Calculated properties

According to a mean-field microkinetic model on optB88-vdW//rev-vdW-DF2 (worse than guessing on published processes), thermal ALD of Rh on Rh(111) using Rh(C$_2$H$_4$)$_2$(acac) and NH$_3$ (doses: 10 Pa for 2 s then 100 Pa for 10 s, with 5 s purges, acac: acetylacetonate) (remark: this model missed its lab check; the model has no sink for the precursor's carbon, so any that stays limits growth; no sign that the precursor is stable; saturation is unsure, as dense layers rebuild the surface) has a highest temperature of the ALD window (scanned from 50 to 400 °C) of 400 °C.